Computed values

Within r2SCAN, TaSn3Nd3PbO14 in P3_121 (remark: 4f levels left out) is found to have a calculated band-gap energy of 2.98 eV.
SnHgCs2Se2S2 in C2/c was studied in r2SCAN, where its G equals 9 GPa and its Young modulus equals 24 GPa.